Calculated properties

rVV10 run on TaMoS2Te2 (P3m1) finished: lattice constant a = 3.471 Å, lattice constant c = 26.64 Å
r²SCAN run on AgHgSI (Pmma), Se substitutional on I (6-fold site), 1 in every 8 substituted finished: lattice constant a = 9.921 Å, lattice constant b = 4.651 Å, lattice constant c = 10.17 Å, mean distance from the doped site to its 6 nearest neighbours = 3.080 Å, change in volume per atom = -1.853 %
r²SCAN run on Zr4AlN2 (Cmcm) finished: lattice constant a = 3.371 Å, lattice constant b = 11.25 Å, lattice constant c = 11.70 Å
r²SCAN+D3(BJ) run on silicon(IV) sulfide (P21/c), In substitutional on Si, x_In = 12.5% finished: lattice constant a = 6.278 Å, lattice constant b = 7.802 Å, lattice constant c = 5.953 Å, mean distance from the doped site to its 4 nearest neighbours = 2.468 Å, change in volume per atom = 1.523 %